- Fm-3m Co2FeAl(110) on Pm-3m SrTiO3(100), fit 3: r2SCAN+rVV10 with HSE06 band edges (remark: this method failed a lab check: a barrier's change between two metals on one substrate) barrier height Φ_Bn 0.366 eV, barrier height Φ_Bp 2.97 eV